Calculated properties

According to r²SCAN, ZnAl2SiN4 (No. 26) has a bulk modulus K of 213 GPa.

According to r²SCAN, Cu2AuZn3 (No. 71) has a bulk modulus K of 134 GPa.

At the r²SCAN level, NaReO3 (No. 11) shows a bulk modulus K of 114 GPa.

At the GGA-PBEsol level, Ti3BN (Cmcm) shows a bulk modulus K of 214 GPa.

According to r²SCAN, NiPd5Pt2 (No. 123) has a bulk modulus K of 206 GPa.

At the GGA-PBEsol level, Ta2CdC (No. 164) shows a bulk modulus K of 178 GPa.

At the r2SCAN+rVV10 level, KHgAs (No. 194) shows a bulk modulus K of 32 GPa.

At the r²SCAN level, Er8Os5Cu3 (No. 25) shows a bulk modulus K of 86 GPa.